Simulation summary

* Ag (Fm-3m), jump of one solute Mo atom into a neighboring Ag vacancy, 2.9 Å jump with fractional vector 0, 0.5, 0.5: PBEsol + a wind-force scattering model (remark: the same calculation in r2SCAN missed its lab check; the functionals differ widely; not relaxed in its magnetic state) electron-wind coefficient K, the wind's effective charge times the resistivity (negative if pushed along the electron flow) (current along the jump) -527 μΩ cm